compound  space group  case  method  result
FeVAlO₄  Imma  -  PBE+U  largest local spin magnetic moment μ_spin 3.710 μB
Zn4SnGeSi2N8  P1  -3% biaxial strain in the (001) plane  DFT-PBE  volume per atom 11 Å3/atom